Calculated properties

one Ta atom on free-standing monolayer 1H-MoS2 with one S vacancy in the upper face, at 6% biaxial tension by HSE06+rVV10 on r2SCAN+rVV10 geometries (remark: not checked against measurements) → barrier to pass through the sheet from where it lands (from above) 1.25 eV, barrier to pass through the sheet from where it lands (from below) 1.26 eV
single Sc atom on unsupported 1H-phase WSe<sub>2</sub> monolayer with a W vacancy and three of the Se atoms bonded to it also missing, cut from the upper face by r2SCAN+rVV10 (remark: not checked against measurements; leaving the opening costs more) → barrier to pass through the sheet from where it lands (from above) 0.42 eV, barrier to pass through the sheet from where it lands (from below) 0.08 eV
one Sr atom on free-standing monolayer 1H-MoSe2 with a vacancy of one Mo and three of its Se neighbours (cut from the upper face) by RPBE on r2SCAN+rVV10 geometries (remark: not checked against measurements; leaving the opening costs more) → barrier to pass through the sheet from where it lands (from above) 1.26 eV, barrier to pass through the sheet from where it lands (from below) 1.13 eV, barrier to pass through the sheet from its deepest site 1.48 eV
one Re atom on free-standing monolayer 1H-WS2 with two neighbouring empty S columns by RPBE on r2SCAN+rVV10 geometries (remark: not checked against measurements; a trap on the path costs more to leave; leaving the opening costs more) → barrier to pass through the sheet from where it lands 1.63 eV